Calculated properties

Compound & Symmetry & System & Functional & Remark & Result \\
\hline
β-Si$_{3}$N$_{4}$(0001) with 6.0 F per nm² alongside 6.0 NH per nm² & - & one impact of a neutral 25 eV Ar atom, incident along the normal, on a line that passes 0.15 Å from H 0.7 Å above the top and 0.52 Å from N 0.2 Å below the top, slab at 0 K, at the moment of the greatest force on the projectile & r²SCAN molecular dynamics & one trajectory, not a mean & force acting on the projectile 17.9 eV/Å; distance r from the incident particle to the nearest H atom 1.57 Å; kinetic energy E$_{kin}$ of the bombarding particle 8.09 eV \\
gas-phase reaction Sc(OMe)3 → ScH(OMe)2 + HCHO & - & - & transition-state theory on r²SCAN-D4//PBE0-D3(BJ) & not checked against measurements; the saddle lies below the separated products & base-10 logarithm of the high-pressure limiting rate constant (in s⁻¹) at 200 °C -12.4; base-10 logarithm of the high-pressure limiting rate constant (in s⁻¹) at 300 °C -7.0; base-10 logarithm of the high-pressure limiting rate constant (in s⁻¹) at 400 °C -3.2 \\
hydroxylated rutile SnO2(110), with 4.7 terminal OH and 4.7 bridging OH per nm² & - & ordered monolayer of the silanetriol C10H7F17O3Si (O-H* + R-Si(OH)3 → O-Si(OH)2R* + H2O, R = 1H,1H,2H,2H-perfluorodecyl), 3.11 molecules per nm², 2 per cell & optB88-vdW on rev-vdW-DF2 geometries & this kind of calculation missed its lab check; sensitive to the slab's thickness; such changes were mostly too negative; the silanes aren't cross-linked & work function shift ΔΦ on coating (vacuum-level step, excluding band bending) 1.05 eV \\
reaction O2* → 2 O* on Ru(10-15) precovered with 2.2 tmm per nm² & - & 1.35 nm² cell, tmm: trimethylenemethane & harmonic transition-state theory on rev-vdW-DF2 & this method missed its lab check on clean surfaces' barriers; the layer rearranges into a lower form than its reference; counts from the reactant's rearranged layer; the search may have missed a lower arrangement of the layer; no saddle was found on the path & log10 of the reverse rate constant in s⁻¹ at 300 °C, per site at unit coverages -17.7 \\
wurtzite AlN & P63mc & P on Al's site, charge -1, spin 1/2, about Cs symmetry, nucleus: Al with 4 N at 1.87 to 1.90 Å, 6.63 Å from the atom with the most spin, mean of 2 alike & DD-PBE0 on HSE06 geometries & this charge is never the stable one; rough, as it's sensitive to the k-mesh; the isotropic part lacks core polarization & ²⁷Al Fermi contact coupling A$_{iso}$ 6.66 MHz; ²⁷Al anisotropic hyperfine constant b (A∥ = a + 2b) 0.22 MHz \\
anatase (titanium(IV) oxide) & - & Mg substituting for Ti (Mg$_{\mathrm{Ti}}$), net spin 2 μB at charge +2 and 1 μB at charge +1 & HSE06 & the same atoms are lower as another defect; the carrier changes its orbital on the way; such barriers missed their lab check, and real ones can be far lower & activation barrier for capture of an electron at charge +2, Marcus model 0.84 eV \\
SiH$_{2}$Cl$_{2}$* → SiHCl$_{2}$* + H* on Ni/Si-terminated NiSi(111) with 1.9 Me-amd per nm² & - & 1.54 nm² cell, Me-amd: N,N'-dimethylacetamidinate & r²SCAN+rVV10//rev-vdW-DF2 & the same calculation in rev-vdW-DF2 missed its lab check on clean surfaces' barriers; the layer rearranges into a higher form than its reference, and a lower one may exist; the barrier may be too high, as the path starts above the reactants' lowest state; the search may have missed a lower arrangement of the layer; the saddle is mainly another motion than the bond's breaking & reverse activation energy relative to the separately adsorbed products 1.73 eV \\
reaction Ru(EtCp)2* → Ru(EtCp)* + (EtCp)* on Al-terminated RuAl(100) precovered with 13.6 H per nm² & - & 1.61 nm² cell & harmonic transition-state theory on optB88-vdW//rev-vdW-DF2 & the same calculation in rev-vdW-DF2 missed its lab check on clean surfaces' barriers; DFT didn't follow the whole path; may be too fast, as any rise to the separated fragments isn't counted & log10 of the forward rate coefficient in s⁻¹ at 200 °C -0.1; log10 of the forward rate coefficient in s⁻¹ at 300 °C 2.1; log10 of the forward rate coefficient in s⁻¹ at 400 °C 3.6 \\
SiH$_{2}$I adsorbate on Co/Si-terminated CoSi(100) with a preadsorbed Me-amd density of 3.2 nm⁻² & - & 1.56 nm² cell, Me-amd: N,N'-dimethylacetamidinate & optB88-vdW//rev-vdW-DF2 & the same calculation in rev-vdW-DF2 missed its lab check on clean surfaces; the layer has a lower arrangement that the search missed; the clean surface's cell may differ in width & change in adsorption energy relative to the clean surface (positive = weaker binding) 0.93 eV \\
amorphous In-Ga-Zn-O (In:Ga:Zn = 1:2:1) & - & Ga atom (bonded to 5 O; 2.64 Å from the defect) at interstitial H (charge -1; as H on metal; nearest metals Ga at 1.5 Å, Ga at 2.6 Å, Ga at 2.8 Å, Ga at 3.4 Å and Zn at 3.4 Å) & LAK on r²SCAN geometries & such values missed their lab check; a learned potential made the glass; usually not the lowest form at this charge; includes a lasting rearrangement of the glass & ⁷¹Ga quadrupole coupling C_Q (eQV_zz/h) -24.7 MHz \\
Pca2₁ Hf$_{0.5}$Zr$_{0.5}$O$_{2}$ with 3.12% Ba on cation sites, compensated by vacancies on 1.56% of O sites & - & (111) film at +2% biaxial strain, one quasi-random Zr16Hf15BaO63 cell, uniform polarization reversal with the polar and spacer layers swapping roles & r²SCAN+rVV10 & not checked against measurements; another path to the same state is lower & ferroelectric switching energy barrier 70.1 meV per formula unit \\
complex of hydrogen with silicon-site carbon close to where HfO$_{2}$ meets (001)-oriented Si & - & 3.2 Å into the Si from interface 1, the upper (001) face of Si against HfO2 & HISS & one site in one model; the passivant doesn't stay bonded at the defect; its depth differs with its charge; the same calculation in HSE06 missed its lab check & trap energy E$_{T}$ − E$_{V}$ for the +1/-1 transition, referenced to the Si valence band 1.32 eV \\
EtOH adsorbed on graphite(0001) & - & coverage 0.77 per nm², intact & r²SCAN+rVV10 & - & distortion energy of the surface on adsorption 0.00 eV; ΔE$_{def}$ of the adsorbate 0.00 eV; interaction energy between the distorted adsorbate and distorted surface -0.32 eV; non-local van der Waals contribution to the adsorption energy -0.20 eV \\
amorphous oxide of In and Ga in the atomic ratio 3:1 & - & O atom (bonded to 4 In at 2.14 to 2.35 Å), defect-free, quenched sample 5 & r²SCAN with semicore states & such values missed their lab check; a learned potential made the glass & oxygen-17 quadrupolar coupling C_Q 2.11 MHz \\
beta-gallium sesquioxide & C2/m & complex formed by Ca substituting for Ga and Cl substituting for O (Ca$_{\mathrm{Ga}}$–Cl$_{\mathrm{O}}$), in its lowest form at each charge & DD-r²SCAN & not checked against measurements & Ω$_{rel}$ for q = +2 with E$_{F}$ at the valence-band maximum 19.6 Å^3; charge-state +2 relaxation volume, Fermi level pinned to the conduction band edge 34.0 Å^3 \\
*MoOF$_{4}$ → *MoOF$_{3}$ + *F on Mo(110) predosed with hydrogen to 10.7 atoms nm⁻² & - & 1.12 nm² cell & harmonic transition-state theory on rev-vdW-DF2 & this method missed its lab check on clean surfaces' barriers; the saddle is mainly another motion than the bond's breaking; may be too fast, as any rise to the separated fragments isn't counted & log10 of the forward rate coefficient in s⁻¹ at 200 °C 9.1; log10 of the forward rate coefficient in s⁻¹ at 300 °C 9.9; log10 of the forward rate coefficient in s⁻¹ at 400 °C 10.4; log10 of the reactive sticking coefficient at 300 °C, neglecting site blocking by the layer 0.0 \\